Relaxed structures from a DFT study of interstitial Cu at the In core of the 30° Shockley partial in InP (F-43m)

They can include metastable forms and reference structures, such as a clean host or a free molecule. Learned potentials proposed many of the starting structures, and made any amorphous part.

The defect in the perfect supercell (CuIn288P288, charge +3), relaxed in r2SCAN:
577
Lattice="21.7031 -20.4618 0 21.7031 20.4618 0 0 0 16.707" pbc="T T T"
P 21.704 -17.905 0.002
In 24.115 -17.055 0.003
P 16.882 -14.492 0.001
P 24.115 -14.496 0.003
In 19.292 -13.642 0.003
In 26.524 -13.647 0.004
P 12.059 -11.082 0.001
P 19.293 -11.083 0.002
P 26.525 -11.087 0.004
In 14.47 -10.231 0.002
In 21.702 -10.232 0.004
In 28.933 -10.235 0.004
P 14.47 -7.673 0.002
P 21.709 -7.674 0.004
P 28.942 -7.676 0.004
In 9.647 -6.823 0.002
In 16.881 -6.822 0.003
In 24.12 -6.822 0.005
In 31.348 -6.82 0.005
P 9.647 -4.264 0.002
P 16.882 -4.263 0.003
P 24.119 -4.264 0.004
P 31.354 -4.264 0.004
P 38.587 -4.262 0.003
In 4.825 -3.414 0.002
In 12.058 -3.415 0.003
In 19.293 -3.414 0.004
In 26.528 -3.412 0.005
In 33.762 -3.403 0.004
P 4.824 -0.855 0.002
P 12.059 -0.856 0.003
P 19.294 -0.855 0.004
P 26.53 -0.854 0.004
P 40.997 -0.852 0.002
P 33.763 -0.848 0.003
In 0.003 -0.001 0.003
In 7.236 -0.006 0.003
In 14.471 -0.007 0.004
In 21.705 -0.003 0.005
In 28.94 -0.004 0.004
In 36.174 0.004 0.004
P 7.236 2.554 0.003
P 14.473 2.552 0.004
P 21.707 2.555 0.004
P 28.941 2.555 0.003
P 36.174 2.561 0.002
In 9.646 3.402 0.004
In 16.884 3.403 0.004
In 24.117 3.408 0.004
In 31.349 3.413 0.003
In 38.585 3.412 0.003
P 9.648 5.962 0.004
P 16.885 5.963 0.004
P 24.118 5.967 0.003
P 31.351 5.97 0.002
In 12.058 6.81 0.004
In 19.297 6.814 0.004
In 26.529 6.819 0.003
In 33.761 6.822 0.002
P 12.063 9.371 0.004
P 19.297 9.374 0.004
P 26.529 9.378 0.002
In 14.473 10.227 0.004
In 21.709 10.228 0.003
In 28.94 10.23 0.002
P 14.475 12.786 0.003
P 21.708 12.787 0.002
P 28.938 12.788 0.001
In 16.887 13.643 0.004
In 24.119 13.639 0.003
P 24.117 16.198 0.002
In 19.297 17.052 0.003
In 20.499 -17.053 2.091
P 20.498 -14.494 2.09
P 27.731 -14.498 2.091
In 15.675 -13.641 2.09
In 22.908 -13.644 2.091
P 15.676 -11.082 2.09
P 22.909 -11.085 2.091
P 30.143 -11.09 2.09
In 10.853 -10.232 2.09
In 18.086 -10.232 2.091
In 25.317 -10.234 2.091
P 10.853 -7.673 2.09
P 18.088 -7.673 2.09
P 25.327 -7.675 2.094
P 32.563 -7.68 2.095
In 13.264 -6.822 2.091
In 20.499 -6.823 2.091
In 27.735 -6.821 2.094
In 34.97 -6.814 2.081
P 6.03 -4.264 2.09
P 13.265 -4.264 2.091
P 20.5 -4.264 2.092
P 27.735 -4.264 2.094
P 34.971 -4.259 2.09
In 8.441 -3.415 2.091
In 15.675 -3.413 2.093
In 22.909 -3.412 2.092
In 30.144 -3.413 2.092
In 37.383 -3.405 2.089
P 1.207 -0.854 2.09
P 8.442 -0.856 2.091
P 15.677 -0.854 2.093
P 22.912 -0.854 2.092
P 30.147 -0.856 2.094
P 37.38 -0.849 2.091
In 3.619 -0.004 2.091
In 10.853 -0.007 2.092
In 18.088 -0.006 2.093
In 25.321 -0.001 2.092
In 32.554 0.006 2.089
In 39.792 0.002 2.091
P 3.618 2.555 2.091
P 10.854 2.553 2.091
P 18.09 2.553 2.092
P 25.323 2.557 2.091
P 32.556 2.562 2.091
P 39.791 2.559 2.09
In 6.029 3.403 2.091
In 13.266 3.4 2.091
In 20.501 3.405 2.093
In 27.734 3.409 2.091
In 34.967 3.413 2.09
P 13.269 5.96 2.089
P 20.502 5.964 2.091
P 27.735 5.968 2.09
P 34.968 5.97 2.09
In 8.438 6.811 2.09
In 15.679 6.812 2.091
In 22.914 6.817 2.092
In 30.145 6.821 2.091
P 15.681 9.373 2.088
P 22.913 9.376 2.091
P 30.146 9.379 2.09
In 10.846 10.223 2.082
In 18.094 10.227 2.09
In 25.325 10.229 2.091
P 18.093 12.786 2.088
P 25.321 12.788 2.092
In 20.504 13.64 2.09
In 27.733 13.638 2.091
P 20.5 16.198 2.09
In 22.912 17.05 2.09
P 21.704 -17.905 4.179
In 24.115 -17.056 4.179
P 16.882 -14.492 4.178
P 24.114 -14.496 4.179
In 19.292 -13.642 4.179
In 26.523 -13.648 4.179
P 12.059 -11.082 4.178
P 19.293 -11.083 4.179
P 26.522 -11.088 4.179
In 14.47 -10.231 4.179
In 21.702 -10.233 4.18
In 28.927 -10.237 4.17
P 14.471 -7.673 4.178
P 21.704 -7.675 4.18
P 28.944 -7.678 4.189
In 9.648 -6.823 4.179
In 16.882 -6.822 4.18
In 24.112 -6.821 4.179
In 31.345 -6.817 4.169
P 9.648 -4.264 4.179
P 16.883 -4.264 4.18
P 24.116 -4.263 4.18
P 31.356 -4.264 4.189
P 38.588 -4.26 4.177
In 4.824 -3.414 4.179
In 12.059 -3.414 4.18
In 19.293 -3.414 4.181
In 26.523 -3.408 4.179
In 33.762 -3.396 4.169
P 4.824 -0.855 4.179
P 12.06 -0.854 4.18
P 19.295 -0.855 4.18
P 26.528 -0.851 4.18
P 40.997 -0.851 4.179
P 33.762 -0.844 4.178
In 0.003 -0.001 4.179
In 7.235 -0.006 4.179
In 14.47 -0.003 4.182
In 21.706 -0.004 4.181
In 28.937 0.003 4.178
In 36.175 0.006 4.178
P 7.235 2.554 4.179
P 14.471 2.558 4.183
P 21.707 2.555 4.18
P 28.94 2.56 4.179
P 36.174 2.562 4.179
In 9.646 3.4 4.179
In 16.886 3.401 4.18
In 24.118 3.407 4.18
In 31.35 3.413 4.179
In 38.585 3.412 4.179
P 9.646 5.962 4.178
P 16.888 5.961 4.176
P 24.119 5.966 4.179
P 31.351 5.97 4.178
In 12.057 6.803 4.172
In 19.3 6.813 4.18
In 26.53 6.819 4.179
In 33.762 6.822 4.179
P 12.069 9.366 4.161
P 19.3 9.374 4.176
P 26.529 9.378 4.179
In 14.476 10.225 4.171
In 21.712 10.228 4.179
In 28.94 10.23 4.179
P 14.483 12.781 4.159
P 21.702 12.787 4.181
P 28.939 12.789 4.179
In 16.894 13.647 4.171
In 24.116 13.639 4.181
P 24.115 16.197 4.179
In 19.298 17.053 4.178
In 34.999 -6.773 6.211
P 15.692 9.366 6.248
In 10.819 10.182 6.213
In 20.499 -17.052 6.268
P 20.498 -14.494 6.267
P 27.727 -14.5 6.268
In 15.676 -13.64 6.267
In 22.908 -13.644 6.268
P 15.676 -11.082 6.266
P 22.908 -11.085 6.269
P 30.121 -11.096 6.267
In 10.854 -10.231 6.267
In 18.087 -10.232 6.268
In 25.316 -10.234 6.268
P 10.854 -7.673 6.267
P 18.088 -7.673 6.268
P 25.316 -7.675 6.268
P 32.579 -7.689 6.308
In 13.265 -6.822 6.268
In 20.498 -6.822 6.269
In 27.718 -6.815 6.263
P 6.03 -4.264 6.267
P 13.265 -4.263 6.267
P 20.5 -4.264 6.269
P 27.73 -4.26 6.269
P 34.969 -4.235 6.265
In 8.442 -3.413 6.268
In 15.676 -3.413 6.269
In 22.908 -3.412 6.269
In 30.133 -3.398 6.263
In 37.389 -3.398 6.262
P 1.206 -0.855 6.267
P 8.442 -0.854 6.268
P 15.678 -0.854 6.269
P 22.912 -0.854 6.269
P 30.144 -0.845 6.268
P 37.38 -0.845 6.267
In 3.618 -0.005 6.268
In 10.854 -0.005 6.269
In 18.089 -0.005 6.269
In 25.321 0 6.269
In 32.555 0.007 6.267
In 39.793 0.004 6.267
P 3.617 2.554 6.268
P 10.854 2.557 6.269
P 18.091 2.554 6.269
P 25.323 2.558 6.269
P 32.557 2.562 6.268
P 39.791 2.56 6.267
In 6.028 3.401 6.268
In 13.264 3.406 6.271
In 20.502 3.404 6.269
In 27.734 3.411 6.268
In 34.968 3.414 6.268
P 13.268 5.975 6.267
P 20.503 5.964 6.268
P 27.735 5.969 6.267
P 34.968 5.971 6.266
In 8.433 6.804 6.262
In 15.688 6.803 6.266
In 22.915 6.817 6.269
In 30.145 6.821 6.267
P 22.913 9.376 6.268
P 30.146 9.379 6.266
In 18.105 10.224 6.265
In 25.325 10.228 6.268
P 18.079 12.783 6.266
P 25.322 12.787 6.268
In 20.498 13.64 6.27
In 27.734 13.639 6.268
P 20.496 16.197 6.268
In 22.91 17.048 6.268
P 21.703 -17.907 8.355
In 24.114 -17.057 8.357
P 16.882 -14.492 8.355
P 24.113 -14.497 8.356
In 19.292 -13.642 8.356
In 26.522 -13.649 8.358
P 12.06 -11.082 8.355
P 19.293 -11.083 8.356
P 26.52 -11.088 8.358
In 14.47 -10.231 8.355
In 21.702 -10.233 8.358
In 28.925 -10.238 8.358
Cu 33.757 -8.534 8.375
P 14.471 -7.673 8.355
P 21.704 -7.674 8.357
P 28.913 -7.681 8.358
In 9.648 -6.822 8.355
In 16.882 -6.822 8.357
In 24.111 -6.82 8.358
In 31.282 -6.773 8.357
P 9.648 -4.263 8.355
P 16.883 -4.263 8.356
P 24.115 -4.263 8.358
P 38.574 -4.265 8.356
P 31.347 -4.236 8.357
In 4.825 -3.413 8.356
In 12.059 -3.414 8.356
In 19.293 -3.413 8.358
In 26.521 -3.407 8.359
In 33.761 -3.395 8.356
P 4.825 -0.853 8.356
P 12.06 -0.853 8.356
P 19.295 -0.855 8.358
P 26.527 -0.851 8.358
P 40.993 -0.856 8.355
P 33.762 -0.844 8.357
In 7.237 -0.003 8.356
In 14.471 -0.004 8.357
In 21.706 -0.003 8.358
In 28.936 0.004 8.358
In 36.175 0.006 8.357
P 7.238 2.559 8.357
P 14.472 2.558 8.357
P 21.707 2.556 8.358
P 28.94 2.561 8.357
P 36.174 2.562 8.356
In 9.65 3.406 8.357
In 16.886 3.401 8.358
In 24.118 3.408 8.358
In 31.35 3.414 8.357
In 38.585 3.412 8.356
P 9.645 5.975 8.357
P 16.888 5.962 8.357
P 24.119 5.967 8.357
P 31.351 5.971 8.355
In 12.059 6.8 8.357
In 19.301 6.813 8.357
In 26.53 6.819 8.356
In 33.762 6.822 8.355
P 12.06 9.422 8.357
P 19.298 9.374 8.357
P 26.529 9.378 8.356
In 14.538 10.181 8.356
In 21.712 10.227 8.357
In 28.941 10.23 8.355
P 14.424 12.772 8.355
P 21.703 12.786 8.356
P 28.939 12.789 8.355
In 16.895 13.644 8.358
In 24.117 13.639 8.356
P 24.116 16.198 8.356
In 19.292 17.048 8.357
In 21.703 20.457 8.356
In 20.499 -17.052 10.444
P 20.498 -14.494 10.444
P 27.727 -14.5 10.446
In 15.676 -13.64 10.444
In 22.908 -13.644 10.446
P 15.676 -11.082 10.443
P 22.908 -11.085 10.445
P 30.12 -11.096 10.448
In 10.854 -10.231 10.444
In 18.086 -10.232 10.445
In 25.316 -10.234 10.448
P 10.854 -7.673 10.443
P 18.088 -7.673 10.445
P 25.315 -7.675 10.447
P 32.578 -7.69 10.407
In 13.265 -6.822 10.444
In 20.498 -6.822 10.447
P 6.03 -4.264 10.443
P 13.265 -4.263 10.444
P 20.5 -4.264 10.446
P 27.73 -4.26 10.447
P 34.969 -4.234 10.446
In 8.442 -3.413 10.444
In 15.676 -3.413 10.445
In 22.909 -3.412 10.448
P 1.206 -0.855 10.444
P 8.442 -0.853 10.444
P 15.678 -0.853 10.445
P 22.912 -0.854 10.447
P 30.144 -0.845 10.447
P 37.381 -0.845 10.445
In 3.618 -0.005 10.444
In 10.853 -0.005 10.445
In 18.089 -0.005 10.446
In 25.321 0 10.447
In 32.554 0.007 10.447
In 39.794 0.003 10.445
P 3.617 2.554 10.444
P 10.854 2.557 10.445
P 18.091 2.554 10.446
P 25.323 2.558 10.446
P 32.557 2.562 10.445
P 39.791 2.56 10.444
In 6.027 3.401 10.446
In 13.264 3.406 10.444
In 20.502 3.405 10.447
In 27.733 3.411 10.446
In 34.968 3.414 10.445
P 13.267 5.975 10.447
P 20.503 5.965 10.446
P 27.735 5.969 10.445
P 34.968 5.971 10.443
In 15.687 6.803 10.448
In 22.914 6.817 10.446
In 30.145 6.821 10.444
P 22.913 9.376 10.445
P 30.146 9.379 10.443
In 18.105 10.223 10.449
In 25.325 10.228 10.444
P 18.079 12.782 10.447
P 25.321 12.787 10.444
In 20.499 13.64 10.442
In 27.734 13.639 10.444
P 20.496 16.198 10.444
In 22.91 17.049 10.444
In 27.717 -6.815 10.451
In 35.001 -6.771 10.503
In 30.134 -3.398 10.451
In 37.39 -3.397 10.451
In 8.433 6.802 10.452
P 15.691 9.366 10.464
In 10.819 10.179 10.505
P 21.704 -17.905 12.532
In 24.115 -17.056 12.534
P 16.882 -14.492 12.532
P 24.114 -14.496 12.533
In 19.292 -13.642 12.533
In 26.523 -13.648 12.537
P 12.059 -11.082 12.531
P 19.293 -11.083 12.533
P 26.521 -11.088 12.536
In 14.47 -10.231 12.532
In 21.702 -10.233 12.535
In 28.927 -10.238 12.546
P 14.471 -7.673 12.532
P 21.704 -7.674 12.535
P 28.942 -7.679 12.526
In 9.648 -6.823 12.532
In 16.882 -6.822 12.534
In 24.112 -6.821 12.538
In 31.342 -6.816 12.549
P 9.648 -4.264 12.532
P 16.883 -4.263 12.533
P 24.116 -4.263 12.536
P 31.357 -4.264 12.525
P 38.587 -4.26 12.535
In 4.824 -3.414 12.532
In 12.059 -3.413 12.533
In 19.293 -3.413 12.535
In 26.523 -3.408 12.538
In 33.763 -3.396 12.545
P 4.824 -0.855 12.532
P 12.059 -0.854 12.533
P 19.295 -0.855 12.535
P 26.528 -0.852 12.535
P 40.997 -0.851 12.533
P 33.762 -0.843 12.535
In 0.003 -0.001 12.533
In 7.235 -0.006 12.533
In 14.47 -0.003 12.533
In 21.705 -0.003 12.536
In 28.937 0.003 12.537
In 36.175 0.006 12.536
P 7.235 2.554 12.534
P 14.471 2.558 12.532
P 21.707 2.556 12.535
P 28.94 2.56 12.534
P 36.174 2.562 12.533
In 9.646 3.4 12.536
In 16.885 3.401 12.536
In 24.117 3.408 12.535
In 31.35 3.413 12.534
In 38.585 3.412 12.533
P 9.646 5.962 12.537
P 16.887 5.962 12.537
P 24.118 5.966 12.534
P 31.351 5.97 12.532
In 12.057 6.802 12.543
In 19.299 6.814 12.535
In 26.529 6.819 12.534
In 33.762 6.822 12.532
P 19.299 9.374 12.537
P 26.529 9.377 12.532
In 14.478 10.225 12.543
In 21.711 10.228 12.534
In 28.94 10.23 12.532
P 21.702 12.787 12.53
P 28.939 12.788 12.531
In 16.895 13.647 12.543
In 24.116 13.639 12.532
P 24.115 16.197 12.532
In 19.298 17.054 12.535
P 12.071 9.365 12.556
P 14.483 12.782 12.554
In 20.499 -17.053 14.621
P 20.498 -14.494 14.621
P 27.731 -14.498 14.623
In 15.675 -13.641 14.621
In 22.908 -13.644 14.623
P 15.676 -11.082 14.62
P 22.908 -11.085 14.622
P 30.143 -11.089 14.625
In 10.853 -10.232 14.62
In 18.086 -10.232 14.622
In 25.316 -10.234 14.625
P 10.853 -7.673 14.62
P 18.089 -7.673 14.622
P 25.327 -7.675 14.621
P 32.563 -7.68 14.62
In 13.264 -6.822 14.621
In 20.499 -6.822 14.625
In 27.735 -6.821 14.624
In 34.969 -6.814 14.633
P 6.03 -4.265 14.62
P 13.265 -4.264 14.62
P 20.5 -4.264 14.623
P 27.736 -4.264 14.622
P 34.971 -4.259 14.624
In 8.441 -3.415 14.621
In 15.675 -3.413 14.622
In 22.909 -3.412 14.625
In 30.145 -3.413 14.623
In 37.383 -3.405 14.625
P 1.207 -0.854 14.621
P 8.441 -0.855 14.621
P 15.677 -0.853 14.621
P 22.912 -0.854 14.623
P 30.148 -0.856 14.62
P 37.38 -0.849 14.622
In 3.619 -0.004 14.622
In 10.853 -0.007 14.622
In 18.088 -0.006 14.623
In 25.321 -0.001 14.625
In 32.555 0.006 14.624
In 39.792 0.002 14.622
P 3.618 2.555 14.621
P 10.854 2.553 14.623
P 18.09 2.554 14.623
P 25.323 2.557 14.623
P 32.556 2.562 14.622
P 39.791 2.559 14.621
In 6.029 3.404 14.623
In 13.265 3.399 14.624
In 20.501 3.405 14.623
In 27.734 3.409 14.624
In 34.967 3.413 14.622
P 13.269 5.96 14.626
P 20.502 5.964 14.623
P 27.735 5.968 14.622
P 34.968 5.97 14.62
In 8.437 6.812 14.626
In 15.68 6.812 14.624
In 22.913 6.817 14.622
In 30.145 6.821 14.621
P 15.681 9.373 14.626
P 22.913 9.377 14.622
P 30.145 9.379 14.62
In 10.847 10.223 14.635
In 18.094 10.227 14.624
In 25.325 10.229 14.621
P 18.093 12.786 14.625
P 25.321 12.788 14.619
In 20.505 13.64 14.623
In 27.733 13.638 14.62
P 20.5 16.198 14.622
In 22.912 17.05 14.621
